DFT results

Q: What does LDA give for the (100) surface of GeSiN2O [P21] (19.2 Å film) (remark: doubtful: it includes the strain energy of another functional's geometry)?
A: The specific surface energy is 1.8 J m⁻².

Task: estimate the rigid-ion Morse (force field) result for the (101) surface of rutile GeO2 [P42/mnm] (4.8 Å film).
Answer: specific surface energy 2.0 J m⁻²

Q: What does r2SCAN give for the (100) facet of orthorhombic PtNiGe [Pmmn] (9.8 Å thick layer)?
A: The specific surface energy is 1.2 J m⁻².

Q: What does non-SCC DFTB (tight binding) give for the (110) facet of orthorhombic silicon dioxide [C222₁] (4.4 Å thick layer)?
A: The specific surface energy is 0.7 J m⁻².
Experiment gives SiO2 (amorphous) a mean surface energy of 0.26 J/m² (siloxane (Si-O-Si) surface).